Simulation summary

amorphous In-Ga-Zn-O (In:Ga:Zn = 1:2:1), In atom (bonded to 6 O at 2.09 to 2.47 Å), defect-free, melt-quenched sample 3 by LAK on r²SCAN geometries (remark: such values missed their lab check, which had only other elements; a learned potential made the glass; the sign means little, as η is near 1) -> ¹¹⁵In NQCC (C_Q) -118 MHz
amorphous In-Ga-Zn oxide (In:Ga:Zn = 3:1:2), In atom (bonded to 5 O; 3.77 Å from the defect) at an O vacancy (charge 0; the missing O was bonded to 2 In and 1 Ga; nearest metals In at 1.7 Å, In at 2.3 Å, Ga at 2.4 Å, Ga at 3.1 Å and Zn at 3.5 Å) by HSE06 on r²SCAN geometries (remark: such values missed their lab check, which had only other elements; a learned potential made the glass; it may ionize in a larger cell) -> ¹¹⁵In NQCC (C_Q) -340 MHz